Calculated properties

Crystal, Space group, Theory, Lowest zone-center optical phonon frequency (negative if imaginary) [cm⁻¹]
tetragonal ordered Ga0.8Al0.2As, No. 82, PET-OMAD-S (machine-learned potential), 82.87